Computed values

bare C54-TiSi2(001), surface Ti atom (bonded to 8 Si, and to P of the adsorbate; 0.1 Å below the adsorbate-free surface's top heavy atom) beside intact adsorbed PCl3, coverage 0.64 per nm² by r2SCAN+rVV10 (remark: the thin slab distorts; the surface is metastable, as it has a lower form; at best metastable, as a reacted form is lower) => shortest bond length Ti-Si 2.51 Å, longest bond length Ti-Si 2.93 Å, bond length Ti-P (to the adsorbate) 2.45 Å